{"compound": "Si–O bond-breaking reaction in the etching of SiO2 by aqueous HF2⁻ with NH4⁺, modeled by the Si(OSiH3)(OH)2-OSiH3 cluster", "system": "associative route in 1 M pre-associated etchant with 3 extra explicit solvent waters", "method": "r2SCAN-D4/SMD//B3LYP-D4", "remark": "this method missed its lab check; the change with temperature is unreliable", "log10 of the Eyring rate constant per bond (s⁻¹) at 80 °C and 1 M preassociated etchant": 3.8}
{"compound": "AlMe3 adsorbed on amorphous SiO2 with 4.1 F per nm²", "system": "coverage 0.69 per nm², reacted: split into AlC2H6 (on F and O) and CH3 (on Si), 1 Al-C bond opened", "method": "r2SCAN+rVV10", "remark": "not checked against measurements; one small patch, and a learned potential made the glass; counts from the monomer, though the vapour can be largely dimers; the surface is metastable, as it has a lower form; other products may be lower", "reactive adsorption energy from the gas (negative if exothermic) [eV]": -2.20}
{"compound": "freestanding (111)-oriented film of cubic ZrO2 (P-43m, 5 cation layers thick)", "system": "exchange of one O for 2 F on both faces, 2 per face per 45 Å² cell", "method": "r2SCAN on r2SCAN+rVV10 geometries", "remark": "not checked against measurements; the film left that phase as it relaxed, and what it became depends on the search", "excess energy normalised to surface area, averaged over both sides, taking the crystal and free HF and H2O at 0 K as zero [J m-2]": -0.480, "E_form referenced to monoclinic P21/c bulk and free molecular HF and H2O at 0 K [meV per cation]": -22.8, "size of the vacuum-level shift from one face to the other [eV]": 0.00}
{"compound": "H transfer from adsorbed Si3H8 to the Si/Ti-terminated C54-TiSi2(131) surface (unit cell with a < b < c) to give SiH3SiH2SiH2* and H*", "method": "rev-vdW-DF2", "remark": "this method missed its lab check; it probably has a faster way to split", "ETS − EIS, with the adsorbed reactant as initial state [eV]": 0.12, "energy of the activated complex relative to the reactant in the gas phase [eV]": -2.12}